DFT results

We ran ωB97M-V//r2SCAN+rVV10 on the BF$_{3}$ adsorption complex on an amorphous SiO$_{2}$ surface carrying Si-CH$_{3}$ groups (4.1 groups/nm²) (0.69 intact molecules per nm²) (remark: not checked against measurements; one small patch, and a learned potential made the glass; at best metastable, as a reacted form is lower in r2SCAN+rVV10) and found that its adsorption energy (negative if bound) is -0.43 eV.
We ran rev-vdW-DF2//r2SCAN+rVV10 on atomic Cl adsorbed on Si(111), with one CH3 on each top Si atom (coverage of 0.87 nm⁻²) (remark: not checked against measurements; the gap nearly closes, so it's sensitive to the cell and method) and found that its adsorption energy (negative if bound) is -1.20 eV and its E(adsorbate/surface) − E(surface) − ½E(Cl$_{2}$) is 0.21 eV.